- La6Sb2BiAs3 (space group C2): r²SCAN+SOC (remark: doubtful: it includes the strain energy of another functional's geometry) energy of mixing from La3SbAs2 and La3SbBi2 in the Immm structure 9.944 meV/atom